Simulation summary

A neutral Ta vacancy (next to 1 Hf, 3 Ta and 12 V) in HfTa3V8 (space group P3m1) (36-atom cell, from the pure elements) was studied in HSE06 (remark: doubtful: it includes the strain energy of another functional's geometry), where its defect formation energy equals 5.91 eV.
The (101̄1) surface plane of intermetallic Pd₂CuSn₄ (space group R3̄m) (11.0 Å film) was studied in HSE06 (remark: doubtful), where its density of states within about 0.2 eV of the Fermi level equals 0.271 states/eV per atom.